Formula; Symmetry; Case; Method; Remark; Result; experimental value
hexagonal ZrS2; #186; -; rVV10; -; lowest ω_opt(Γ) (< 0 if imaginary) 22.92 cm^-1; -
Ba4Se3Te; I4/mmm; -; DFT (PBEsol); -; "lowest ω_opt(Γ) (< 0 if imaginary) 47.15 cm^-1; mean high-frequency relative permittivity 5.707; isotropically averaged refractive index n(λ → ∞) 2.389; optical birefringence (extraordinary minus ordinary) -0.001"; -
trigonal Na3In2GaO6; #162; under uniaxial strain of +2% in the [0001] direction; HSE06 hybrid DFT; -; calculated electronic band gap 3.7 eV; -
Ag2HgGeS3Se; Cm; -; r2SCAN meta-GGA; doubtful; harmonic mean of the directional hole effective masses 0.278 mₑ; -
monoclinic BiAlS3; #11; -; r2SCAN-L; doubtful; conduction-band effective mass 0.73 mₑ; -
Nb2MoO8; P1; -; DFT (PBEsol); -; "S-wave velocity of the polycrystalline material 3.515 km s⁻¹; Debye temperature (elastic) 487.7 K"; -
monoclinic La4BiAsSb2; #10; -; HISS+SOC; -; average volume per atom 34 Å3/atom; -
wurtzite BeO; P63mc; at 4 GPa; DFT (PBEsol); -; "lowest ω_opt(Γ) (< 0 if imaginary) 324.1 cm^-1; direction-averaged lattice contribution to the thermal conductivity at 300 K 405.6 W/mK; phonon thermal conductivity κ_ph in the plane normal to c at 300 K 406.1 W/mK; lattice thermal conductivity κ_L along c at 300 K 404.5 W/mK; mean κ_lat of the monoisotopic crystal at T = 300 K 414.1 W/mK"; "BeO (P63mc) at ambient pressure: thermal conductivity = 270 W/(m K) (substrate ceramic), thermal conductivity = 2.5 W/(cm K) (approximate); BeO (bromellite, P63mc) at ambient pressure: thermal conductivity = 370 W/(m K) (in the basal plane)"
tetragonal AgCuMgSiSe4; #82; -; r2SCAN meta-GGA; -; conduction-band effective mass 0.16 mₑ; -
Cd2Hg2ZnS5; I-4m2; -1% biaxial strain in the (001) plane; Stillinger-Weber (force field); -; average volume per atom 24 Å3/atom; -
zinc blende CdSe; -; (110)-plane biaxial strain: -1.2%; r2SCAN meta-GGA; -; "strain-induced change in total energy 2.220 meV atom⁻¹; direction-averaged in-plane stress σ_ip (positive for tension) -0.907 GPa"; -
tetragonal Cu3AgCl4; #121; (001)-plane biaxial strain: -1.6%; DFT (PBEsol); -; calculated minimum vertical band gap 0.385 eV; -